Calculations on hexagonal BaO in No. 194 (initial structure: wurtzite) with PBEsol+D3(BJ) yield an E − E_rocksalt of 92.81 meV per atom.